First-principles data

compound  symmetry  functional  net spin moment [Bohr magnetons per atom]
Hg3BaS4  I222  HSEsol  0.00
FeNa2N2  Ibam  DFT-r2SCAN  0.00
Fe2F7  I4/mmm  r2SCAN+U  0.00
TlLiCs2F6  Fm-3m  DFT-r2SCAN  0.00